When NaHF2 (Pnnm) is calculated with r2SCAN, the highest phonon frequency is 1967 cm-1, the highest longitudinal phonon frequency at gamma is 1967 cm-1, the mean phonon frequency is 510 cm-1, the Debye temperature of the mean phonon frequency is 978 K, the widest phonon gap is 543 cm-1 and the zero point energy is 94.8 meV/atom.